Calculated properties

Calculations on AsBi2P3 (space group Cm) with HSE06+D3(BJ) (remark: doubtful: the cell and its end members may not have kept one structure) yield an energy of mixing from AsP5 and AsBi5 in the Cm structure of 94.63 meV/atom.